Computed values

crystal & space group & functional & result \\
\hline
LiFe$_{6}$Ge$_{6}$ & P6/mmm & r²SCAN & atomic volume 14 Å³ per atom \\
Sc2Pd3Ga & P-3m1 & r²SCAN & E$_{form}$ -0.9 eV atom⁻¹ \\
Ru2NbAl & Fm-3m & r²SCAN & mass density 9.18 g/cm3; ΔE vs. competing phases -185 meV/atom; cohesive energy per atom 6.40 eV atom⁻¹; DOS at the Fermi level 0.04 per eV per atom \\
W$_{3}$Ge$_{4}$ & I4/mmm & r²SCAN & atomic volume 15 Å³ per atom \\